First-principles data

According to r2SCAN ΔSCF, interstitial Ta in monoclinic HfO2 (P21/c) (charge +3, atom: Ta with 7 O at 2.03 to 2.35 Å and 1 Hf at 2.52 Å, part of the defect) (remark: such values missed their lab check, which had only other elements; the ground state's spin is unsure; the frozen core may make Ta's shifts 10 to 20% too large) has a core-level Ta 4f binding-energy shift (relative to Ta on Hf's site at charge +1) of -2.05 eV, an initial-state part of the Ta 4f shift (relative to Ta on Hf's site at charge +1) of -1.75 eV and a final-state (screening) part of the Ta 4f shift (relative to Ta on Hf's site at charge +1) of -0.30 eV.

At the r2SCAN molecular dynamics level, the recoil ejection of H2O from the surface of α-quartz SiO₂(0001) with 9.7 nm⁻² of geminal silanols and 4.2 nm⁻² of added HCl (COM kick to H₂O along the outward normal, E_recoil = 7.016 eV, 1 O-Si bond to slab, group's O at depth 3.30 Å from topmost atom, A_cell = 1.44 nm², T = 0 K, one run) (remark: may be off, as the trajectory didn't conserve energy well) shows a force pulling the H2O back (at 6.47 fs) of 6.25 eV/Å, a force pulling the H2O back (at 14.95 fs) of 5.64 eV/Å, a force pulling the H2O back (at 33.98 fs) of 1.59 eV/Å, a force pulling the H2O back (at 121.77 fs) of -0.31 eV/Å, a force pulling the H2O back (at 147.99 fs) of 0.03 eV/Å and a force pulling the H2O back (at 173.53 fs) of -0.11 eV/Å.

At the HSE06 (partly with r2SCAN force constants) + T-matrix level, Ta on Si's site in diamond cubic Si (Fd-3m) (charge +1, Ta relaxed off the site) (remark: not checked against measurements; from a small supercell, whose images affect the defect strongly) shows a lowest resonant phonon-scattering frequency (sharp or broad, from the scattering phase shifts) of 2.2 THz.